Simulation summary

compound; case; theory; remark; result
porous OSG (SiCOH) with CH3/Si = 2/3 (Si27C18O45H54 cell); reaction Si-CH3 + HCl → Si-Cl + CH4 of one molecule with one Si-CH3 bond, at one 1.84 Å bond picked for a low transition state, with the attacked Si bonded to O at 1.62, O at 1.62, O at 1.63 and C at 1.84 Å, and the leaving C to 3 H and 1 Si at angles of 111°, 111° and 112° to the bond, with the molecule beside it, before it reacts; r²SCAN+rVV10; the glass is a bond-switching model; "d(Si–C) between the attacked and leaving atoms 1.83 Å; d(Si–Cl) between the attacked atom and the Cl from the molecule 3.94 Å; distance of the transferred hydrogen atom from the molecule's chlorine atom 1.30 Å; distance between the leaving C and the transferred H 3.23 Å"
a-SiOCN (11 at.% H, Si40O40N18C10H14 supercell); reaction Si-C + H2O → Si-OH + H-C of one molecule with one Si-C bond, in the cleavage product of one 1.98 Å bond selected for a low-lying TS, attacked Si originally coordinated to 3 O and 1 C, departing C to 2 H and 2 Si at 101°, 102° and 140° relative to that bond; r²SCAN+rVV10; the glass is a bond-switching model; "d(Si–C) between the attacked and leaving atoms 4.35 Å; d(Si–O) between the attacked atom and the O from the molecule 1.62 Å; distance of the transferred hydrogen atom from the molecule's oxygen atom 2.22 Å; distance between the leaving C and the transferred H 1.09 Å"
amorphous SiBCN with 8% H (modelled as Si28B24N54C8H10); reaction Si-C + H2 → Si-H + H-C of one molecule with one Si-C bond, at one 1.9 Å bond picked as typical, with the attacked Si bonded to 3 N and 1 C, and the leaving C to 2 B and 2 Si at angles of 99°, 107° and 119° to the bond, in the product; r²SCAN+rVV10; the glass is a bond-switching model; "d(Si–C) between the attacked and leaving atoms 3.47 Å; distance between the attacked Si and the attacking H of the molecule 1.43 Å; H(attacking)–H(transferred) distance 3.18 Å; distance between the leaving C and the transferred H 1.11 Å"
hydrogenated amorphous SiCN with 39 atomic percent hydrogen (simulated as Si36N22C28H54); reaction Si-CH3 + H2S → Si-SH + CH4 of one molecule with one Si-CH3 bond, at one 1.87 Å bond picked as typical, with the attacked Si bonded to 1 H and 3 C, and the leaving C to 3 H and 1 Si at angles of 105°, 113° and 114° to the bond, with the molecule beside it, before it reacts; r²SCAN+rVV10; the glass is a bond-switching model; "d(Si–C) between the attacked and leaving atoms 1.88 Å; d(Si–S) between the attacked atom and the S from the molecule 4.01 Å; distance of the transferred hydrogen atom from the molecule's sulfur atom 1.34 Å; distance between the leaving C and the transferred H 2.62 Å"
H-free a-SiO_xC_y with 9 at.% C (cell composition Si42C10O64); reaction Si-C + NH3 → Si-NH2 + H-C of one molecule with one Si-C bond, at one 1.97 Å bond picked as typical, with the attacked Si bonded to 3 O and 1 C, and the leaving C to 4 Si at angles of 100°, 110° and 111° to the bond, with the molecule beside it, before it reacts; r²SCAN+rVV10; "the glass is a bond-switching model; other bonds change too"; "d(Si–C) between the attacked and leaving atoms 1.97 Å; d(Si–N) between the attacked atom and the N from the molecule 4.88 Å; distance of the transferred hydrogen atom from the molecule's nitrogen atom 1.01 Å; distance between the leaving C and the transferred H 4.59 Å"
a-SiC:H (42 at.% H, Si40C44H60); reaction Si-C + NH3 → Si-NH2 + H-C of one molecule with one Si-C bond, at one 1.9 Å bond picked as typical, with the attacked Si bonded to 4 C, and the leaving C to 2 H and 2 Si at angles of 106°, 108° and 109° to the bond, in the product; r²SCAN+rVV10; the glass is a bond-switching model; "d(Si–C) between the attacked and leaving atoms 3.64 Å; d(Si–N) between the attacked atom and the N from the molecule 1.71 Å; distance of the transferred hydrogen atom from the molecule's nitrogen atom 2.44 Å; distance between the leaving C and the transferred H 1.09 Å"
hydrogenated amorphous SiCN with 21 atomic percent hydrogen (simulated as Si46N32C26H28); reaction Si-C + H2O → Si-OH + H-C of one molecule with one Si-C bond, at one 2.08 Å bond picked as typical, with the attacked Si bonded to 1 H, 1 N and 2 C, and the leaving C to 1 H and 3 Si at angles of 93°, 120° and 138° to the bond, in the product; r²SCAN+rVV10; "the glass is a bond-switching model; other bonds change too"; "d(Si–C) between the attacked and leaving atoms 3.57 Å; d(Si–O) between the attacked atom and the O from the molecule 1.63 Å; distance of the transferred hydrogen atom from the molecule's oxygen atom 2.39 Å; distance between the leaving C and the transferred H 1.09 Å"